Simulation summary

formula & space group & case & method & strain-induced change in total energy [meV atom⁻¹] & average in-plane stress (σ$_{xx}$ + σ$_{yy}$)/2 (tensile > 0) [GPa] \\
\hline
HfO$_2$ & P4$_2$/nmc & -2.4% biaxial strain in the (001) plane & BEEF-vdW & 24.36 & -14.37 \\